First-principles data

Task: estimate the rev-vdW-DF2 result for solid Al(C9H15N2)2(Me) (C9H15N2 has SMILES CC(C)(C)NCc1ccc[n-]1) (P21/c molecular crystal with 8 formula units in the primitive unit cell).
Answer: mean Al-N bond length 1.917 Å, mean Al-C bond length 1.958 Å, shortest intermolecular C-H contact 2.49 Å, shortest intermolecular H-H contact 2.22 Å, shortest intermolecular N-H contact 2.73 Å and shortest intermolecular Al-C contact 4.37 Å